Calculated properties

wurtzite AlN (P63mc), Au on Al's site, charge -2
functional: r2SCAN
remark: such values missed their lab check
initial-state N 1s binding-energy shift from the perfect crystal (one atom 2.2 Å from the defect's centre): -1.22 eV
initial-state N 1s binding-energy shift from the perfect crystal (mean over 3 atoms 2.3 Å from the defect's centre): -1.69 eV